Computed values

At the MACE-MPA-0 (machine-learned potential) level, NiRu<sub>7</sub>Si<sub>12</sub> [C222] shows a ΔH<sub>f</sub> of -0.54 eV atom⁻¹.
According to BEEF-vdW, Ni6CoPt [P-6m2] has a ΔH<sub>f</sub> of 0.00 eV atom⁻¹.
According to GGA-PBEsol, Zn<sub>2</sub>Ge<sub>3</sub>O<sub>8</sub> [C2/m] has a ΔH<sub>f</sub> of -1.66 eV atom⁻¹.
According to SevenNet-0 (machine-learned potential), NbTi<sub>2</sub>Te<sub>6</sub> [C2/m] (remark: doubtful: it includes the strain energy of another functional's geometry) has a ΔH<sub>f</sub> of -0.65 eV atom⁻¹.
At the r2SCAN+D3(BJ) level, Ba<sub>4</sub>As<sub>2</sub>Se [Fd-3m] (remark: doubtful: it includes the strain energy of another functional's geometry) shows a ΔH<sub>f</sub> of -1.52 eV atom⁻¹.
According to SevenNet-0 (machine-learned potential), Pd3AgCu3AuIn4 [P3m1] has a ΔH<sub>f</sub> of -0.19 eV atom⁻¹.
At the PET-MAD-S 1.6 (machine-learned potential) level, Ti10B3C3Si4 [P2/m] shows a ΔH<sub>f</sub> of -0.72 eV atom⁻¹.
At the MACE-MPA-0 (machine-learned potential) level, ordered In<sub>0.75</sub>Ga<sub>0.25</sub>As<sub>0.5</sub>Sb<sub>0.25</sub>P<sub>0.25</sub> [C2] shows a ΔH<sub>f</sub> of -0.22 eV atom⁻¹.
At the DFT-LDA level, Ag<sub>2</sub>PdF<sub>4</sub> [P2<sub>1</sub>/c] (remark: doubtful: it includes the strain energy of another functional's geometry) shows a ΔH<sub>f</sub> of -1.18 eV atom⁻¹.
At the GGA-PBEsol level, Np<sub>2</sub>NSb [R-3m] shows a ΔH<sub>f</sub> of -0.41 eV atom⁻¹.
According to GGA-PBEsol, Mg<sub>3</sub>SiO [Imma] has a ΔH<sub>f</sub> of -1.07 eV atom⁻¹.
According to HSE, Sc<sub>2</sub>HfZr<sub>2</sub>Co<sub>2</sub> [P1] (remark: doubtful: it includes the strain energy of another functional's geometry) has a ΔH<sub>f</sub> of -0.05 eV atom⁻¹.
According to OFR2, PtTe [P4<sub>2</sub>/mmc] (remark: doubtful: it includes the strain energy of another functional's geometry) has a ΔH<sub>f</sub> of -0.25 eV atom⁻¹.
At the SevenNet-l3i5 (machine-learned potential) level, PtPdS<sub>4</sub> [C2/m] (remark: doubtful: it includes the strain energy of another functional's geometry) shows a ΔH<sub>f</sub> of -0.26 eV atom⁻¹.
At the GGA-PBEsol level, Ca<sub>3</sub>STe<sub>2</sub> [P6<sub>3</sub>/mmc] shows a ΔH<sub>f</sub> of -1.76 eV atom⁻¹.
According to GGA-PBEsol, SrRuGe<sub>3</sub> [I4mm] has a ΔH<sub>f</sub> of -0.45 eV atom⁻¹.
At the rev-vdW-DF2 level, a nanosheet of ordered Hf<sub>0.5</sub>Zr<sub>0.5</sub>S<sub>0.5</sub>Se<sub>1.5</sub> [Cm] (1 layer) shows a ΔH<sub>f</sub> of -1.38 eV atom⁻¹.
At the GGA-PBEsol level, ZrTiTaGe<sub>2</sub> [Cmmm] shows a ΔH<sub>f</sub> of -0.72 eV atom⁻¹.
According to BEEF-vdW, ordered Zr<sub>1.5</sub>Ti<sub>0.5</sub>V<sub>3</sub>Ir [R3m] has a ΔH<sub>f</sub> of -0.41 eV atom⁻¹.
According to r²SCAN, MnFe<sub>3</sub>PdNi<sub>5</sub> [Pmm2] (remark: doubtful: it relaxed to a cell whose proportions differ from the given one's by over 8%) has a ΔH<sub>f</sub> of -0.10 eV atom⁻¹.
At the r²SCAN level, Rb3RhCl5F [Cm] shows a ΔH<sub>f</sub> of -1.86 eV atom⁻¹.
At the r²SCAN level, PtIn2 [I4/mcm] shows a ΔH<sub>f</sub> of -0.48 eV atom⁻¹.
At the r²SCAN level, La<sub>3</sub>ScCo<sub>4</sub>Ge<sub>2</sub>Si<sub>2</sub> [I4mm] shows a ΔH<sub>f</sub> of -0.60 eV atom⁻¹.
According to r²SCAN, ZrSnSSe<sub>3</sub> [Pm] (remark: doubtful: it includes the strain energy of another functional's geometry) has a ΔH<sub>f</sub> of -1.01 eV atom⁻¹.